First-principles data

compound	symmetry	system	functional	electron band mass [m0]
AlGaPAs	Pmm2	-	rSCAN	0.33
GaN	-	sheet	r2SCAN	0.25